First-principles data

compound  space group  functional  mean Bader basin volume (Mn) [Å³]  mean Bader basin volume (Pd) [Å³]  mean Bader basin volume (B) [Å³]
B1 Mn2 Pd6  P4/mmm  r2SCAN  11.8  16.8  5.7